Q: What does r2SCAN meta-GGA give for a (100) slab of HfRh2Sc (I4/mmm, tetragonal)?
A: The work function is 4.13 eV.

Q: What does r2SCAN meta-GGA give for the (120) surface of Zr3Si (P42/n)?
A: The work function is 3.63 eV.

Task: estimate the r2SCAN meta-GGA result for a (010) slab of Al2CoHf (Cmcm, orthorhombic) (non-spin-polarized).
Answer: work function 3.47 eV

Task: estimate the r2SCAN meta-GGA result for a (112) slab of Ga5Zr3 (Cmcm, orthorhombic).
Answer: work function 4.44 eV

Task: estimate the r2SCAN meta-GGA result for a (0001) slab of alpha-Al3Y.
Answer: work function 4.02 eV

Q: What does r2SCAN meta-GGA give for the (11-22) surface of V6C2N (P-31m)?
A: The work function is 3.10 eV.

Q: What does r2SCAN meta-GGA give for a (105) slab of Al5CoFe4 (P4/mmm, tetragonal)?
A: The work function is 4.73 eV.

Task: estimate the r2SCAN meta-GGA result for the (110) surface of MgNiAl3 (P4/mmm) (no spin).
Answer: work function 4.13 eV

Q: What does r2SCAN+rVV10 give for a (011) slab of AgAsS (Pnma, orthorhombic)?
A: The work function is 5.24 eV.

Task: estimate the r2SCAN meta-GGA result for the (20-21) surface of YPd2Al3 (P6/mmm).
Answer: work function 4.07 eV

Q: What does r2SCAN meta-GGA give for the (20-1) surface of ReGe2 (C2/m)?
A: The work function is 4.57 eV.

Task: estimate the r2SCAN meta-GGA result for a (310) slab of Ga2MgZr2 (P4/mbm, tetragonal).
Answer: work function 3.93 eV

Q: What does r2SCAN+rVV10 give for a (110) slab of Li4Pt3Zn2 (Cccm, orthorhombic)?
A: The work function is 3.63 eV.

Task: estimate the r2SCAN meta-GGA result for a (112) slab of Ga2NTi6 (P4/mmm, tetragonal).
Answer: work function 4.37 eV

Task: estimate the r2SCAN+rVV10 result for a (11-20) slab of Al3CuHf2 (R-3m, rhombohedral).
Answer: work function 4.41 eV

Q: What does r2SCAN meta-GGA give for the (110) surface of SrNiGe2 (Cmcm) (no spin)?
A: The work function is 2.72 eV.

Task: estimate the r2SCAN+rVV10 result for a (101) slab of Bi2Ca (Cmcm, orthorhombic).
Answer: work function 3.71 eV

Q: What does r2SCAN meta-GGA give for a (110) slab of CdNi2Sc6 (Immm, orthorhombic) (non-spin-polarized)?
A: The work function is 3.52 eV.

Q: What does r2SCAN meta-GGA give for a (100) slab of Ge4Sc2Ti3 (P2_1/c, monoclinic)?
A: The work function is 4.80 eV.

Task: estimate the r2SCAN meta-GGA result for a (001) slab of Ba2NaO (Cmme, orthorhombic).
Answer: work function 2.63 eV

Q: What does r2SCAN meta-GGA give for the (211) surface of OsIr3 (Pm-3m)?
A: The work function is 5.23 eV.

Q: What does r2SCAN meta-GGA give for a (102) slab of low-temperature Ni3Sn2 (non-spin-polarized)?
A: The work function is 4.58 eV.

Task: estimate the r2SCAN meta-GGA result for a (111) slab of MAB phase AlB2Mn2 (Cmmm, orthorhombic).
Answer: work function 4.77 eV

Q: What does r2SCAN meta-GGA give for a (103) slab of Pd2Sb2Sr (P4/nmm, tetragonal)?
A: The work function is 3.93 eV.

Q: What does r2SCAN meta-GGA give for a (114) slab of As3Pt4Sr2 (I-4m2, tetragonal)?
A: The work function is 3.95 eV.

Q: What does r2SCAN meta-GGA give for the (105) surface of LaNb2Ge2 (I4/mmm)?
A: The work function is 3.27 eV.

Q: What does r2SCAN meta-GGA give for the (10-14) surface of YZnSn (P63/mmc)?
A: The work function is 4.16 eV.

Task: estimate the r2SCAN+rVV10 result for a (01-18) slab of BiSn3Te4 (R-3m, rhombohedral).
Answer: work function 4.12 eV

Q: What does r2SCAN meta-GGA give for a (10-11) slab of epsilon carbide (CFe3)?
A: The work function is 3.92 eV.

Task: estimate the r2SCAN meta-GGA result for a (310) slab of antiperovskite CTlY3.
Answer: work function 2.92 eV

Q: What does r2SCAN meta-GGA give for a (111) slab of CrB-type BNb (Cmcm, orthorhombic)?
A: The work function is 4.17 eV.
As measured, BNb (Cmcm) has a work function of 3.58 eV (extrapolated to 0 K from linear high-temperature dependence).

Q: What does r2SCAN meta-GGA give for a (110) slab of Al4Sr3Zn (Pmmn, orthorhombic)?
A: The work function is 2.59 eV.